{"formula": "potassium manganate(VII) (KMnO4)", "sg": "I-42m", "xc": "DFT (PBE)", "total magnetic moment per atom [μB/atom]": 0.00}
{"formula": "K3Ba2CaBi3", "sg": "Imm2", "xc": "vdW-DF-cx", "total magnetic moment per atom [μB/atom]": 0.00}